Task: estimate the r²SCAN+rVV10 result for wurtzite ZnO (stress-free) (remark: not checked against measurements).
Answer: electromechanical coupling kt² 8.6 %

Task: estimate the r2SCAN meta-GGA result for lanthanum-doped wurtzite AlN (33.3% of cation sites) (film orientation (0001), +3% biaxial strain, Al<sub>32</sub>La<sub>16</sub>N<sub>48</sub> simulation cell, one quasi-random structure) (remark: the same calculation in r2SCAN+rVV10 missed its lab check).
Answer: electromechanical coupling kt² 5.7 %

Q: What does r²SCAN+rVV10 give for boron-doped wurtzite Al<sub>0.67</sub>Sc<sub>0.33</sub>N (8.33% of cation sites) (film orientation (0001), -3% biaxial strain, Al<sub>28</sub>Sc<sub>16</sub>B<sub>4</sub>N<sub>48</sub> simulation cell, one quasi-random structure) (remark: this method missed its lab check)?
A: The electromechanical coupling kt² is 6.6 %.

Q: What does DFT (PBEsol) give for calcium-doped wurtzite ZnO (8.33% of cation sites) (unstressed, disorder represented by a single Zn<sub>44</sub>Ca<sub>4</sub>O<sub>48</sub> quasirandom cell) (remark: not checked against measurements)?
A: The electromechanical coupling kt² is 9.9 %.

Task: estimate the r²SCAN+rVV10 result for strontium-doped wurtzite ZnO (4.17% of cation sites) (unstressed, disorder represented by a single Zn<sub>46</sub>Sr<sub>2</sub>O<sub>48</sub> quasirandom cell) (remark: not checked against measurements).
Answer: electromechanical coupling kt² 9.5 %

Task: estimate the r²SCAN+rVV10 result for Hf-doped wurtzite AlN with Hf on 6.25% of cation sites and charge-compensating vacancies on 2.08% of cation sites (film orientation (0001), -1% biaxial strain, Al<sub>44</sub>Hf<sub>3</sub>N<sub>48</sub> simulation cell, one quasi-random structure) (remark: this method missed its lab check).
Answer: electromechanical coupling kt² 6.7 %

Task: estimate the DFT (PBEsol) result for lanthanum-doped wurtzite GaN (16.7% of cation sites) (film orientation (0001), +1% biaxial strain, Ga<sub>40</sub>La<sub>8</sub>N<sub>48</sub> simulation cell, one quasi-random structure) (remark: not checked against measurements).
Answer: electromechanical coupling kt² 3.3 %

Q: What does r²SCAN+rVV10 give for lanthanum-doped wurtzite GaN (4.17% of cation sites) (unstressed, disorder represented by a single Ga<sub>46</sub>La<sub>2</sub>N<sub>48</sub> quasirandom cell) (remark: not checked against measurements)?
A: The electromechanical coupling kt² is 1.9 %.

Task: estimate the HSE06 hybrid DFT result for Ti-doped wurtzite Al<sub>0.67</sub>Sc<sub>0.33</sub>N with Ti on 12.5% of cation sites and charge-compensating vacancies on 4.17% of cation sites (unstressed, disorder represented by a single Al<sub>24</sub>Sc<sub>16</sub>Ti<sub>6</sub>N<sub>48</sub> quasirandom cell) (remark: the same calculation in r2SCAN+rVV10 missed its lab check).
Answer: electromechanical coupling kt² 33.7 %

Q: What does DFT (PBEsol) give for wurtzite GaN with In on 33.3% of the cation sites ((0001) film at +1% biaxial strain, one quasi-random Ga32In16N48 cell) (remark: not checked against measurements)?
A: The electromechanical coupling kt² is 3.1 %.

Q: What does r²SCAN+rVV10 give for calcium-doped wurtzite ZnO (25% of cation sites) (unstressed, disorder represented by a single Zn<sub>36</sub>Ca<sub>12</sub>O<sub>48</sub> quasirandom cell) (remark: not checked against measurements)?
A: The electromechanical coupling kt² is 21.1 %.

Q: What does DFT (PBEsol) give for wurtzite Al0.67Sc0.33N with Lu on 4.17% of the cation sites (stress-free, one quasi-random Al30Sc16Lu2N48 cell) (remark: the same calculation in r2SCAN+rVV10 missed its lab check)?
A: The electromechanical coupling kt² is 26.8 %.